Relaxed structures from a DFT study of Zr on Y's site next to a vacancy of Y in Y2O3 (Ia-3)

They can include metastable forms and reference structures, such as a clean host or a free molecule. Learned potentials proposed many of the starting structures, and made any amorphous part.

A periodic cell (O96Y62Zr, charge -2), relaxed in HSE06:
159
Lattice="0 -10.5872 -10.5872 10.5872 0 10.5872 -10.5872 -10.5872 0" pbc="T T T"
O -1.372 -11.702 -9.662
O -4.353 -14.49 -9.462
O -6.556 -17.031 -8.941
Y -0.363 -10.639 -7.983
Y -7.941 -18.524 -7.937
Y -4.933 -15.821 -7.917
O -6.562 -14.625 -6.883
O 1.265 -9.399 -6.914
O -6.456 -19.566 -6.559
O -4.241 -11.719 -6.648
O -4.104 -17.512 -6.55
O -8.984 -17.128 -6.453
O -1.661 -9.282 -6.463
O -0.948 -11.984 -6.422
O -4.005 -14.669 -6.107
Y -0.023 -7.951 -5.668
Zr -5.265 -13.215 -5.65
Y -2.619 -10.998 -5.367
Y -2.658 -16.211 -5.279
Y -7.941 -15.496 -5.314
Y 2.62 -10.235 -5.306
Y -5.29 -18.52 -4.951
Y 0.002 -13.216 -4.968
O -6.898 -17.111 -4.15
O -3.693 -19.899 -4.142
O -1.584 -14.621 -4.128
O -6.426 -14.181 -4.094
O 1.609 -11.847 -4.118
O -3.686 -9.364 -4.127
O -1.152 -17.489 -4.009
O -4.221 -12.317 -4.031
O 1.14 -8.973 -4.033
O -1.169 -6.9 -4.039
O -4.023 -17.049 -3.671
O -9.306 -14.717 -3.7
O 1.293 -14.74 -3.673
O 4.006 -9.406 -3.698
O -1.306 -11.764 -3.622
Y -5.636 -15.862 -2.68
Y -2.648 -13.265 -2.661
Y -4.935 -10.609 -2.658
Y -2.647 -7.954 -2.656
Y 2.632 -7.923 -2.661
Y -2.649 -18.527 -2.641
Y -0.331 -15.882 -2.647
Y -7.943 -13.214 -2.649
Y 2.646 -13.231 -2.65
Y 0.332 -10.589 -2.649
Y 5.626 -10.58 -2.646
Y -0.371 -5.281 -2.647
O -1.265 -19.992 -1.622
O 1.287 -17.04 -1.596
O -4.027 -14.742 -1.596
O -6.553 -11.749 -1.599
O 3.997 -11.721 -1.618
O -1.271 -9.423 -1.595
O 1.261 -6.434 -1.61
O -1.16 -14.284 -1.266
O -9.396 -12.208 -1.272
O 1.147 -12.187 -1.267
O -4.143 -8.997 -1.266
O 6.434 -8.967 -1.286
O 4.141 -6.889 -1.292
O -1.169 -3.658 -1.336
O -1.6 -17.142 -1.158
O -6.888 -14.613 -1.2
O 3.669 -14.611 -1.177
O -3.683 -11.869 -1.169
O 6.876 -11.842 -1.177
O 1.597 -9.299 -1.171
O -1.628 -6.566 -1.194
Y -5.293 -13.238 -0.353
Y -0.003 -18.522 -0.34
Y 5.299 -13.252 -0.337
Y -0.017 -7.911 -0.349
Y 2.674 -16.221 0.014
Y -2.649 -15.541 0.001
Y -7.943 -10.953 0.02
Y 2.644 -10.919 -0.008
Y 7.965 -10.257 0.003
Y -2.649 -10.24 -0.001
Y 2.655 -5.64 0.001
Y -2.677 -4.926 0.042
Y -0.004 -13.231 0.342
Y 5.29 -7.95 0.339
Y -5.276 -7.932 0.372
Y -0.042 -2.688 0.365
O 6.881 -6.561 1.147
O 1.604 -14.603 1.157
O -1.611 -11.86 1.156
O -6.892 -9.315 1.167
O 3.684 -9.313 1.153
O -3.663 -6.612 1.18
O 1.707 -4.036 1.185
O 1.172 -17.47 1.269
O -4.134 -14.277 1.268
O -6.419 -12.195 1.275
O 4.11 -12.172 1.272
O -1.151 -8.987 1.268
O 9.4 -8.892 1.264
O 1.188 -6.927 1.264
O -1.105 -4.373 1.375
O -1.271 -14.72 1.602
O 1.258 -11.735 1.599
O -4.015 -9.445 1.614
O 6.553 -9.447 1.619
O 4.031 -6.461 1.604
O 1.336 -1.172 1.638
Y 0.345 -15.879 2.643
Y -2.65 -13.235 2.646
Y 2.642 -13.217 2.638
Y -0.351 -10.582 2.647
Y 2.653 -7.951 2.65
Y 7.931 -7.945 2.639
Y 0.347 -5.294 2.624
Y 5.636 -5.296 2.647
Y -5.64 -10.586 2.652
Y 4.965 -10.618 2.665
Y -2.636 -7.924 2.657
Y 2.649 -2.656 2.657
O -4.018 -11.747 3.683
O 1.274 -9.449 3.698
O -1.26 -6.454 3.719
O 9.309 -6.434 3.681
O 4.041 -4.146 3.706
O 1.147 -14.265 4.014
O -1.161 -12.194 4.018
O 4.13 -9.011 4.031
O 6.43 -6.891 4.026
O 1.18 -3.711 4.037
O -1.589 -9.323 4.143
O 6.903 -4.022 4.13
O 3.677 -11.925 4.199
O 1.628 -6.598 4.156
O 3.702 -1.263 4.154
Y 0.006 -7.939 4.961
Y 5.294 -2.646 4.95
Y -2.65 -10.927 5.294
Y 2.645 -10.25 5.309
Y 7.934 -5.645 5.292
Y 2.648 -4.961 5.297
Y -0.009 -13.228 5.641
Y 5.305 -7.971 5.642
O 8.98 -4.019 6.423
O 1.59 -11.851 6.46
O 3.696 -6.586 6.46
O 6.442 -1.582 6.548
O 1.168 -8.988 6.583
O 4.138 -3.69 6.559
O -1.269 -11.729 6.885
O 4.027 -9.445 6.912
O 6.558 -6.478 6.891
Y 4.95 -5.29 7.938
Y 7.93 -2.635 7.944
Y 0.343 -10.598 7.973
Y 2.658 -7.949 7.96
O 6.551 -4.103 8.895
O 4.148 -6.898 9.337
O 1.608 -9.324 9.448

A periodic cell (O96Y62Zr, charge -2), relaxed in DD-r2SCAN (26.7% exact exchange):
159
Lattice="0 -10.5661 -10.5661 10.5661 0 10.5661 -10.5661 -10.5661 0" pbc="T T T"
O -1.37 -11.679 -9.646
O -4.347 -14.459 -9.442
O -6.542 -16.997 -8.922
Y -0.362 -10.617 -7.968
Y -7.925 -18.488 -7.922
Y -4.921 -15.791 -7.898
O -6.547 -14.595 -6.868
O 1.261 -9.382 -6.901
O -4.232 -11.698 -6.637
O -6.444 -19.527 -6.546
O -4.094 -17.479 -6.537
O -1.659 -9.265 -6.45
O -8.966 -17.096 -6.44
O -0.944 -11.963 -6.41
O -3.997 -14.642 -6.09
Y -0.024 -7.936 -5.655
Zr -5.257 -13.19 -5.638
Y -2.614 -10.977 -5.357
Y -2.65 -16.179 -5.269
Y -7.925 -15.469 -5.304
Y 2.614 -10.218 -5.297
Y 0.003 -13.194 -4.958
Y -5.279 -18.483 -4.944
O -3.685 -19.86 -4.134
O -6.884 -17.078 -4.143
O -1.58 -14.595 -4.118
O -6.414 -14.153 -4.087
O 1.606 -11.824 -4.109
O -3.677 -9.348 -4.12
O -1.149 -17.456 -4
O -4.213 -12.292 -4.024
O 1.137 -8.956 -4.026
O -1.167 -6.887 -4.031
O -4.015 -17.016 -3.665
O -9.288 -14.69 -3.693
O 1.291 -14.711 -3.665
O 3.998 -9.388 -3.692
O -1.304 -11.742 -3.616
Y -5.622 -15.831 -2.676
Y -2.643 -13.24 -2.656
Y -4.926 -10.59 -2.653
Y -2.642 -7.939 -2.651
Y 2.626 -7.907 -2.657
Y -2.643 -18.491 -2.636
Y -0.327 -15.852 -2.641
Y -7.927 -13.19 -2.644
Y 2.641 -13.206 -2.644
Y 0.329 -10.568 -2.644
Y 5.613 -10.559 -2.642
Y -0.369 -5.271 -2.641
O -1.263 -19.953 -1.619
O 1.286 -17.007 -1.592
O -4.019 -14.713 -1.594
O -6.54 -11.727 -1.596
O 3.989 -11.698 -1.616
O -1.269 -9.405 -1.592
O 1.258 -6.422 -1.607
O -1.158 -14.256 -1.263
O -9.377 -12.186 -1.267
O 1.145 -12.164 -1.264
O -4.135 -8.98 -1.264
O 6.421 -8.949 -1.284
O 4.133 -6.876 -1.29
O -1.166 -3.651 -1.332
O -1.597 -17.109 -1.156
O -6.875 -14.586 -1.198
O 3.662 -14.582 -1.175
O -3.675 -11.847 -1.167
O 6.862 -11.816 -1.177
O 1.593 -9.28 -1.169
O -1.626 -6.553 -1.191
Y -0.002 -18.486 -0.337
Y -5.283 -13.213 -0.35
Y 5.288 -13.223 -0.336
Y -0.017 -7.894 -0.346
Y 2.671 -16.187 0.015
Y -2.643 -15.513 0
Y -7.927 -10.931 0.021
Y 2.637 -10.896 -0.009
Y -2.643 -10.223 -0.002
Y 7.946 -10.237 0.002
Y 2.649 -5.628 0
Y -2.673 -4.916 0.04
Y -0.004 -13.205 0.339
Y 5.279 -7.934 0.336
Y -5.264 -7.917 0.37
Y -0.04 -2.685 0.365
O 6.868 -6.548 1.145
O 1.601 -14.575 1.155
O -1.607 -11.837 1.154
O -6.878 -9.298 1.164
O 3.676 -9.296 1.15
O -3.656 -6.599 1.178
O 1.704 -4.029 1.184
O 1.17 -17.436 1.266
O -4.125 -14.249 1.265
O -6.406 -12.172 1.273
O 4.1 -12.148 1.267
O -1.148 -8.97 1.265
O 9.381 -8.875 1.261
O 1.187 -6.915 1.262
O -1.103 -4.368 1.375
O -1.269 -14.692 1.599
O 1.255 -11.713 1.596
O -4.006 -9.427 1.612
O 6.538 -9.426 1.615
O 4.023 -6.449 1.601
O 1.333 -1.171 1.636
Y 0.342 -15.849 2.638
Y -2.645 -13.209 2.641
Y 2.637 -13.192 2.632
Y -5.627 -10.566 2.647
Y -0.348 -10.562 2.642
Y 2.648 -7.937 2.645
Y 7.914 -7.929 2.634
Y 0.347 -5.285 2.622
Y 5.623 -5.286 2.641
Y 4.957 -10.598 2.657
Y -2.628 -7.909 2.65
Y 2.644 -2.65 2.654
O -4.01 -11.725 3.676
O 1.272 -9.432 3.691
O -1.255 -6.444 3.713
O 9.289 -6.422 3.673
O 4.034 -4.138 3.699
O 1.145 -14.237 4.005
O -1.158 -12.171 4.01
O 4.122 -8.995 4.023
O 6.417 -6.879 4.018
O 1.18 -3.705 4.031
O -1.586 -9.306 4.134
O 1.627 -6.587 4.148
O 6.89 -4.015 4.122
O 3.695 -1.261 4.146
O 3.671 -11.903 4.191
Y 5.285 -2.642 4.943
Y 0.007 -7.925 4.954
Y -2.644 -10.904 5.283
Y 2.641 -10.233 5.299
Y 7.917 -5.633 5.282
Y 2.645 -4.954 5.287
Y -0.008 -13.202 5.628
Y 5.294 -7.957 5.629
O 1.587 -11.829 6.447
O 3.69 -6.574 6.448
O 8.961 -4.011 6.41
O 4.13 -3.684 6.547
O 6.43 -1.58 6.535
O 1.167 -8.972 6.571
O -1.266 -11.706 6.871
O 4.019 -9.428 6.898
O 6.544 -6.466 6.877
Y 2.653 -7.935 7.945
Y 4.943 -5.281 7.923
Y 7.916 -2.628 7.928
Y 0.34 -10.579 7.959
O 6.539 -4.095 8.878
O 4.141 -6.885 9.319
O 1.606 -9.307 9.43

A periodic cell (O96Y62Zr, charge -2), relaxed in r2SCAN:
159
Lattice="0 -10.6089 -10.6089 10.6089 0 10.6089 -10.6089 -10.6089 0" pbc="T T T"
O -1.382 -11.733 -9.678
O -4.358 -14.512 -9.474
O -6.57 -17.064 -8.959
Y -7.958 -18.563 -7.954
Y -0.363 -10.661 -7.999
Y -4.943 -15.855 -7.932
O -6.578 -14.661 -6.897
O 1.268 -9.423 -6.929
O -4.243 -11.745 -6.669
O -6.467 -19.606 -6.575
O -4.112 -17.55 -6.565
O -9.002 -17.167 -6.464
O -1.664 -9.302 -6.473
O -0.954 -12.017 -6.442
O -4.006 -14.698 -6.124
Zr -5.276 -13.242 -5.661
Y -0.023 -7.968 -5.677
Y -2.625 -11.02 -5.378
Y -2.66 -16.244 -5.291
Y -7.957 -15.533 -5.325
Y 2.625 -10.26 -5.318
Y -5.3 -18.558 -4.964
Y 0.002 -13.246 -4.98
O -3.7 -19.939 -4.152
O -6.912 -17.149 -4.162
O -1.587 -14.651 -4.138
O -6.437 -14.212 -4.099
O 1.612 -11.874 -4.129
O -3.692 -9.383 -4.139
O -1.152 -17.527 -4.015
O -4.23 -12.341 -4.038
O 1.14 -8.992 -4.04
O -1.17 -6.915 -4.045
O -4.029 -17.082 -3.68
O -9.324 -14.751 -3.707
O 1.298 -14.773 -3.68
O 4.012 -9.428 -3.706
O -1.31 -11.787 -3.631
Y -5.645 -15.895 -2.686
Y -0.328 -15.916 -2.652
Y -2.653 -13.293 -2.666
Y 2.652 -13.259 -2.655
Y -7.959 -13.244 -2.654
Y -4.947 -10.632 -2.664
Y 0.33 -10.611 -2.655
Y 5.635 -10.602 -2.652
Y -2.653 -7.971 -2.662
Y 2.637 -7.939 -2.667
Y -0.369 -5.292 -2.652
Y -2.654 -18.566 -2.646
O -1.27 -20.037 -1.625
O 1.292 -17.074 -1.599
O -4.033 -14.775 -1.6
O -6.568 -11.773 -1.603
O 4.003 -11.743 -1.622
O -1.276 -9.445 -1.599
O 1.266 -6.446 -1.613
O -1.161 -14.314 -1.271
O -9.419 -12.235 -1.274
O 1.148 -12.214 -1.272
O -4.153 -9.016 -1.271
O 6.445 -8.986 -1.291
O 4.152 -6.904 -1.297
O -1.168 -3.666 -1.338
O -1.604 -17.18 -1.158
O -6.903 -14.643 -1.199
O 3.678 -14.64 -1.177
O -3.69 -11.896 -1.17
O 6.89 -11.867 -1.179
O 1.6 -9.316 -1.172
O -1.632 -6.581 -1.193
Y -5.304 -13.266 -0.351
Y -0.003 -18.561 -0.338
Y 5.31 -13.278 -0.336
Y -0.017 -7.927 -0.347
Y 2.681 -16.252 0.014
Y -2.654 -15.577 0.001
Y -7.959 -10.974 0.021
Y 2.648 -10.939 -0.008
Y -2.654 -10.265 -0.001
Y 7.979 -10.281 0.003
Y 2.66 -5.65 0.001
Y -2.683 -4.936 0.041
Y -0.004 -13.259 0.34
Y 5.301 -7.967 0.336
Y -5.286 -7.949 0.37
Y -0.041 -2.694 0.366
O 6.896 -6.577 1.147
O 1.607 -14.632 1.157
O -1.614 -11.887 1.156
O -6.906 -9.333 1.167
O 3.691 -9.331 1.153
O -3.67 -6.627 1.179
O 1.71 -4.043 1.187
O 1.172 -17.508 1.273
O -4.144 -14.306 1.273
O -6.431 -12.221 1.28
O 4.12 -12.198 1.274
O -1.15 -9.006 1.272
O 9.421 -8.913 1.269
O 1.188 -6.942 1.269
O -1.113 -4.379 1.386
O -1.276 -14.753 1.605
O 1.262 -11.758 1.602
O -4.02 -9.467 1.618
O 6.567 -9.468 1.622
O 4.037 -6.473 1.608
O 1.339 -1.173 1.642
Y 0.343 -15.913 2.648
Y 2.648 -13.246 2.642
Y 7.946 -7.962 2.645
Y 0.346 -5.306 2.632
Y -2.655 -13.263 2.652
Y -5.649 -10.608 2.658
Y -0.349 -10.605 2.652
Y 4.977 -10.64 2.668
Y 2.658 -7.969 2.655
Y -2.639 -7.941 2.661
Y 5.645 -5.308 2.652
Y 2.654 -2.661 2.664
O -4.024 -11.77 3.691
O 1.279 -9.472 3.706
O -1.262 -6.467 3.727
O 9.325 -6.446 3.688
O 4.048 -4.157 3.714
O 1.147 -14.295 4.02
O -1.161 -12.221 4.024
O 4.141 -9.031 4.037
O 6.441 -6.907 4.033
O 1.182 -3.719 4.045
O 6.918 -4.029 4.141
O 3.685 -11.951 4.208
O -1.592 -9.342 4.153
O 1.633 -6.615 4.167
O 3.71 -1.268 4.165
Y 0.007 -7.957 4.974
Y 5.306 -2.653 4.963
Y -2.655 -10.948 5.304
Y 2.651 -10.275 5.319
Y 7.95 -5.655 5.303
Y 2.655 -4.975 5.309
Y -0.009 -13.256 5.65
Y 5.316 -7.989 5.651
O 8.997 -4.026 6.435
O 1.594 -11.879 6.471
O 3.704 -6.602 6.472
O 1.169 -9.008 6.599
O 4.149 -3.698 6.575
O 6.454 -1.586 6.563
O -1.273 -11.751 6.899
O 4.034 -9.468 6.926
O 6.573 -6.49 6.906
Y 0.341 -10.621 7.99
Y 2.664 -7.967 7.977
Y 4.963 -5.302 7.955
Y 7.948 -2.639 7.961
O 6.567 -4.114 8.915
O 4.159 -6.913 9.354
O 1.612 -9.343 9.47
